DFT results

InGaZnO₄ (space group R3m) with 6.25% La substitution on the Zn sublattice (7.7×10²⁰ cm⁻³), crystal with separate Ga and Zn layers, neutral dopants in a periodic supercell, undoped r2SCAN lattice parameters, without SOC
functional: TASK on r2SCAN geometries
remark: the same calculation in HSE06 missed its lab check
m*_opt ∥ c (undoped host, rigid bands, same n): 0.414 mₑ
in-plane (⊥ c) electron optical mass for the rigid-band host at equal carrier concentration: 0.396 mₑ

InAlP2 (P-4m2) with Zn on 6.25% of the Al sites (6.8×10²⁰ cm⁻³), ordered alloy, periodic array of neutral dopants, at the undoped r2SCAN lattice, no spin-orbit coupling
functional: r²SCAN
remark: the same calculation in HSE06 missed its lab check
Drude optical mass parallel to c for the rigid valence bands of the undoped host with the same number of holes: 0.747 mₑ
conductivity effective mass perpendicular to c for the undoped host with rigid bands at the same hole concentration: 0.625 mₑ